Simulation summary

WFe (space group Pm-3m)
functional: r2SCAN
theoretical density: 14.59 g/cm^3
signed distance to the hull of all other phases (positive above): 243 meV atom⁻¹
cohesive energy per atom: 6.07 eV per atom
N(E<sub>F</sub>): 0.48 per eV per atom

BaZn<sub>2</sub>Si<sub>2</sub>O<sub>7</sub> (space group Cmcm)
functional: r2SCAN
theoretical density: 4.31 g/cm^3
signed distance to the hull of all other phases (positive above): -3 meV atom⁻¹
cohesive energy per atom: 5.53 eV per atom

La<sub>2</sub>NiZrO<sub>6</sub> (space group P2<sub>1</sub>/c)
functional: r²SCAN+U
theoretical density: 6.60 g/cm^3
signed distance to the hull of all other phases (positive above): 14 meV atom⁻¹

Y<sub>11</sub>Pd<sub>4</sub>Al<sub>9</sub> (space group Cmmm)
functional: r2SCAN
theoretical density: 5.04 g/cm^3
signed distance to the hull of all other phases (positive above): 13 meV atom⁻¹
cohesive energy per atom: 4.57 eV per atom
N(E<sub>F</sub>): 0.46 per eV per atom

Ca<sub>2</sub>GaSbN<sub>4</sub> (space group Pmn2<sub>1</sub>)
functional: r2SCAN
theoretical density: 4.45 g/cm^3
signed distance to the hull of all other phases (positive above): 132 meV atom⁻¹
cohesive energy per atom: 4.17 eV per atom

cubic SrVO<sub>3</sub>
functional: r²SCAN+U
theoretical density: 5.45 g/cm^3
signed distance to the hull of all other phases (positive above): 12 meV atom⁻¹
N(E<sub>F</sub>): 0.27 per eV per atom

Pd<sub>2</sub>PtAg (space group R-3m)
functional: rev-vdW-DF2
theoretical density: 13.79 g/cm^3
signed distance to the hull of all other phases (positive above): 26 meV atom⁻¹
N(E<sub>F</sub>): 1.43 per eV per atom

Mn3WO6 (space group R-3)
functional: r²SCAN+U+rVV10
theoretical density: 6.22 g/cm^3
signed distance to the hull of all other phases (positive above): 22 meV atom⁻¹

SrTe<sub>3</sub>O<sub>8</sub> (space group P4<sub>2</sub>/m)
functional: r2SCAN
theoretical density: 6.21 g/cm^3
cohesive energy per atom: 4.15 eV per atom

YBC (space group C2/m)
functional: r2SCAN
theoretical density: 4.36 g/cm^3
signed distance to the hull of all other phases (positive above): 25 meV atom⁻¹
N(E<sub>F</sub>): 0.21 per eV per atom

pyrite-type RuS<sub>2</sub>
functional: r2SCAN
theoretical density: 6.14 g/cm^3
signed distance to the hull of all other phases (positive above): -417 meV atom⁻¹
cohesive energy per atom: 4.75 eV per atom
measured: density 6 g/cm³ (laurite, pyrite type), cohesive energy 4.87 eV per atom (heats of formation)

Mn5B6 (space group Cmmm)
functional: r2SCAN
theoretical density: 6.24 g/cm^3
signed distance to the hull of all other phases (positive above): 17 meV atom⁻¹
cohesive energy per atom: 5.26 eV per atom
N(E<sub>F</sub>): 0.29 per eV per atom

CeVO4F (space group Pnma)
functional: r²SCAN+U
theoretical density: 4.36 g/cm^3
signed distance to the hull of all other phases (positive above): -16 meV atom⁻¹

BeZnSi2P4 (space group I-4)
functional: r2SCAN
theoretical density: 2.97 g/cm^3
signed distance to the hull of all other phases (positive above): 10 meV atom⁻¹
cohesive energy per atom: 3.94 eV per atom

Mg<sub>2</sub>CdTe<sub>3</sub> (space group Cc)
functional: r²SCAN+rVV10
theoretical density: 4.46 g/cm^3
signed distance to the hull of all other phases (positive above): 2 meV atom⁻¹
cohesive energy per atom: 2.94 eV per atom

RuNbO<sub>4</sub> (space group Cmmm)
functional: r2SCAN
theoretical density: 6.33 g/cm^3
signed distance to the hull of all other phases (positive above): 97 meV atom⁻¹
cohesive energy per atom: 6.03 eV per atom
N(E<sub>F</sub>): 0.35 per eV per atom